{"compound": "Sn-alloyed polar Pca2₁ ZrO2 with Sn on 6.25% of cation sites", "system": "(111) film at 0% biaxial strain, one quasi-random Zr30Sn2O64 cell, single domain, axis 1 the long one and 3 along the polarization as counted from fluorite", "method": "DFT (LDA)", "remark": "not checked against measurements", "piezoelectric coefficient e33 [C m⁻²]": -2.01, "piezoelectric coefficient e31 [C m⁻²]": -1.62, "piezoelectric coefficient e32 [C m⁻²]": -1.85, "piezoelectric coefficient e15 [C m⁻²]": -0.24, "piezoelectric coefficient e24 [C m⁻²]": 0.68}